At the GGA-PBEsol level, MgGeN2 (R3m) (remark: without LO-TO splitting) shows an ω_max(Γ) of 820 cm-1. According to GGA-PBEsol, Zn₅S₃Se₂ (I4̄m2) has an electron band mass of 0.13 mₑ. At the GGA-PBEsol level, ScTlMo₂O₈ (P3̄m1) (-2.4% uniaxial deformation along [0001]) shows a V/N of 17.6 Å^3/atom. According to LDA, luzonite-type In₃GaAs₄ (P4̄3m) has a bulk elastic modulus of 62 GPa. At the PBE+U level, RbTlCrF6 (Imma) shows a cell length a of 7.595 Å, a cell length b of 7.934 Å and a lattice parameter c of 10.54 Å. According to GGA-PBE, K₂PtBr₄ (P4/mmm) (biaxially strained by +2.4% in the (001) plane, cell otherwise fixed) has a lowest zone-centre optic mode frequency (negative when imaginary) of 38.88 cm-1. At the AM05 level, HfTiZr₂O₈ (C222) shows a V/N of 13.5 Å^3/atom. At the LDA level, InH₂F (P4/mmm) (-0.75% uniaxial deformation along [001]) shows an electronic density of states near the Fermi level (within about 0.2 eV) of 0.069 states/eV per atom, an elastic strain energy of 0.663 meV atom⁻¹ and a uniaxial stress (tension positive) of -1.955 GPa.